DFT results

Calculations on the neutral Hf self-interstitial (Hfᵢ) in VHfS₂Se₂ (No. 8) (36 atoms/cell) with HSE06+D3(BJ) yield a net spin moment of the cell of 10.44 μB and a largest spin moment on one atom of 1.775 μB.

With r²SCAN, we obtain for N substituting for O in a sheet of MoTlOCl4 (1 in 4) a net spin moment of the cell of 3 μB and a largest spin moment on one atom of 0.478 μB.